{"formula": "ferroelectric Pca2_1 Hf₀.₅Zr₀.₅O₂(001) film sandwiched between Cu(111) electrodes under short-circuit conditions", "case": "8 cation layers thick, ordered alloy, fcc Cu strained to match the film, abrupt interfaces, single domain, polarization relative to cubic fluorite", "xc": "PBEsol on r²SCAN+rVV10 geometries", "remark": "the same calculation in r2SCAN+rVV10 missed its lab check; includes any change in the interface's bonding", "ΔΦ_B for electrons (P away from electrode − P toward electrode) [eV]": -0.42}
{"formula": "W₂N", "sg": "I4₁/amd, #141", "case": "random distribution of Cl on the N sublattice, 9% of N sites, equivalent to 3.1 per 100 total lattice sites", "xc": "r²SCAN on PBEsol geometries", "remark": "a cell changed shape, which a film might not allow", "approximate W share of the projected DOS at the Fermi level [%]": 94, "approximate N share of the projected DOS at the Fermi level [%]": 5, "approximate Cl share of the projected DOS at the Fermi level [%]": 0.0}
{"formula": "C-face 4H-SiC(000-1) with 1 ML of H in on-top sites", "case": "O atom (in OH; bonded to H, and to C of the surface) of reacted atomic O (turned into OH (with H from the slab, on C)), surface concentration Γ = 1.02 nm⁻²", "xc": "r²SCAN+rVV10", "remark": "other products may be lower", "O–H bond length [Å]": 0.96, "adsorbate–substrate bond distance d(O–C) [Å]": 1.48, "height relative to the topmost heavy atom of the surface before adsorption [Å]": 1.5}
{"formula": "O-deficient, In-doped monoclinic HfO₂ (P21/c), 6.25% of cation sites holding In and 1.56% of O sites empty for charge neutrality", "case": "on a (111) polar-phase template at -2% epitaxial strain, in its own energetically favored orientation, one Hf₃₀In₂O₆₃ quasirandom configuration", "xc": "r²SCAN+rVV10", "remark": "the monoclinic phase is strongly distorted", "cell volume normalized per cation site [Å³]": 34.24, "(σ_xx + σ_yy)/2 with z along the plane normal, tensile positive [GPa]": -3.4}
{"formula": "gas-phase ligand exchange between SiCl(CH₃)₃ and Zn(C₂H₅)₂ to form SiCl(CH₂CH₃)(CH₃)₂ and Zn(C₂H₅)(CH₃)", "xc": "r²SCAN-D4//ωB97X-D3(BJ)", "remark": "not checked against measurements", "ΔH_rxn at 298 K [kJ/mol]": -9.2}
{"formula": "oxygen vacancy (V_O) in amorphous gallium zinc oxide with Ga:Zn = 1:2", "case": "electron chemical potential at the CBM, ½O₂ as the reservoir", "xc": "DD-PBE0", "remark": "a learned potential made the glass; not checked against measurements", "standard deviation over samples of the minimum E_form plus long-range migration barrier, charge state +2 [eV]": 0.17}
{"formula": "reaction MoH2(cyclo[CCHCHCHCH])(Cp)* → MoH2(Cp)* + cyclo[CCHCHCHCH]* on Mo(110)", "xc": "harmonic transition-state theory on rev-vdW-DF2", "remark": "this method missed its lab check on barriers", "log10 of the forward rate constant in s⁻¹ at 200 °C": 5.1, "log10 of the forward rate constant in s⁻¹ at 300 °C": 6.5, "log10 of the forward rate constant in s⁻¹ at 400 °C": 7.4, "log10 of the site-normalized backward rate constant in s⁻¹ at unit coverages, 300 °C": 7.2}
{"formula": "low-density amorphous InGaZnO₄ (4.75 g/cm³)", "case": "In atom (with a share of the trapped electrons; neighbours O at 2.21, 2.31 and 2.37 Å; nearest metal In at 3.52 Å; 2.91 Å from the defect) at interstitial H (charge -1; as a hydroxyl; nearest metals Ga at 2.4 Å, Zn at 2.7 Å, In at 2.7 Å, In at 2.9 Å and Ga at 2.9 Å)", "xc": "r2SCAN meta-GGA", "remark": "not checked against measurements; a learned potential made the glass; it may ionize in a larger cell; metals trap two of the electrons, and in HSE06 such forms are almost never as stable as charge +1; without the cell's charged background, about 0.2 eV higher per unit of positive charge; with the core hole its sign may differ", "initial-state In 1s binding energy relative to the average for indium in the defect-free film [eV]": -0.54, "In 1s binding energy shift in the initial-state approximation, relative to the same atom without the defect [eV]": -0.93}